Simulation summary

crystal; space group; case; theory; remark; formation energy [eV]
copper cadmium indium oxide CuCd6InO8; P-42m; neutral Cd-site vacancy (V_Cd) (site 3 of 3), 32-atom cell, from the pure elements; HSE06; doubtful: it includes the strain energy of another functional's geometry; 1.93
barium zinc chromium oxide BaZnCr2O8; R-3; neutral antisite Ba on the Zn sublattice (Ba_Zn), 48-atom cell, from the pure elements; HSE06; doubtful: it includes the strain energy of another functional's geometry; -2.72
LaZn3N3; P63/mmc; neutral N vacancy (3-fold site), 42-atom cell, from the pure elements; PBEsol; doubtful: the cell isn't fully relaxed; 2.55
In6N2P3As; Cm; neutral In-site vacancy (V_In) (site 2 of 4), 36-atom cell, from the pure elements; HSE06; doubtful: it includes the strain energy of another functional's geometry; 2.85